DFT (r2SCAN) predicts that 3C-SiC:Pb (F-43m, [Pb] = 3.0×10²¹ cm⁻³, 6.25% of C sites) (periodic array of neutral dopants, at the undoped r2SCAN lattice, no spin-orbit coupling) (remark: not checked against measurements; the doped cell is a semimetal; the valence band edge is ill-defined) has a computed centroid of the Pb p-derived gap state above the VBM of 0.83 eV, a computed Pb-p impurity band bottom relative to EV of 0.36 eV, a computed top of the Pb p impurity level in the band gap, relative to the valence band maximum of 1.29 eV, an occupancy of the Pb p level in the band gap of 100 % and a Pb-atom weight of the Pb p gap level of 32 %.